First-principles data

cubic antiperovskite Sr3SnO was studied in HSE06 hybrid DFT, where its theoretical band gap E_g equals 0.18 eV.
TaW2Ti [C2/m] was studied in HISS, where its theoretical band gap E_g equals 0.00 eV.
Ni2GeSi [Pmn21] was studied in AM05, where its theoretical band gap E_g equals 0.00 eV.
Rb2Li2CaZnSe4 [C222] was studied in PBE0, where its theoretical band gap E_g equals 3.71 eV.
CsAlC2O6 [R-3] was studied in mBJ, where its theoretical band gap E_g equals 6.88 eV.
Within HSE12s, SiGeTe2I2 [P-1] is found to have a theoretical band gap E_g of 1.22 eV.
Within HSE06 hybrid DFT, TaRuCo [P63/mmc] (at a pressure of 9 GPa) is found to have a theoretical band gap E_g of 0.00 eV.
Within HSE06 hybrid DFT, RbKTe [P4/nmm] is found to have a theoretical band gap E_g of 2.62 eV.